[GGA-PBEsol] tetragonal CdPbBi₂ [P4̄m2], fixed CdGeBi₂ cell: computed band gap = 0.0 eV
[GGA-PBEsol] tetragonal Cs₂BaPbCl₆ [P4/mmm]: computed band gap = 2.7 eV